Computed values

With PBE0@PBE, we obtain for Si2GeO6 (space group C2) (+0.75% uniaxial strain along [100]) a calculated bandgap of 7.25 eV.
Calculations on ordered PdSi₀.₂₅Ge₀.₇₅ (space group P2₁/m, #11) (at 3 GPa) with LDA yield a calculated bandgap of 0.00 eV.